Calculated properties

| compound | space group | case | method | remark | result |
|---|---|---|---|---|---|
| SbAs3Se6 | P21/m | +1.6% uniaxial strain along [100] | MN15 | - | theoretical minimum vertical band gap 2.525 eV |
| Zr<sub>3</sub>Mo<sub>13</sub> | Amm2 | - | hybrid DFT (HSE06) | - | mean density of states in a window of roughly ±0.4 eV centred on E<sub>F</sub> 0.532 states/eV per atom |
| Mo<sub>5</sub>Ru<sub>3</sub>Ni<sub>2</sub> | Cm | at 10 GPa | DFT (r2SCAN) | - | largest Ni–ligand distance in the first coordination shell 2.912 angstrom; volume change -3.358 % |
| MgAgScSe<sub>3</sub> | Cm | - | DFT (PBEsol) | without LO-TO splitting | highest-frequency Γ mode without LO–TO splitting 294 1/cm |
| MgCdTe2 | Amm2 | +1% uniaxial strain along [010] | SOGGA | - | theoretical minimum vertical band gap 1.417 eV |
| ordered CdS<sub>0.5</sub>Se<sub>0.25</sub>Te<sub>0.25</sub> | P3m1 | uniaxial strain ∥ [0001]: -2% | DFT (LDA) | - | strain energy 2.130 meV atom⁻¹; σ<sub>uniaxial</sub> (tensile > 0) -1.216 GPa |
| LaMnNP | P4/nmm | (001)-plane biaxial strain: +3% | PBEsol+SOC | - | mean density of states in a window of roughly ±0.2 eV centred on E<sub>F</sub> 0.524 states/eV per atom; largest single-site spin moment (m<sub>max</sub>) 0.533 Bohr magnetons; largest orbital moment magnitude on any atom 0.000 Bohr magnetons |
| Cr<sub>4</sub>AgZnS<sub>8</sub> | F-43m | - | DFT (r2SCAN) | - | mean density of states in a window of roughly ±0.4 eV centred on E<sub>F</sub> 0.326 states/eV per atom; spin polarisation of the electronic states near the Fermi level 70.20 %; Voigt–Reuss–Hill shear modulus 26.73 GPa; VRH Young's modulus 73.06 GPa; elastic stiffness coefficient c<sub>11</sub> 119.5 GPa; elastic stiffness coefficient c<sub>12</sub> 77.30 GPa |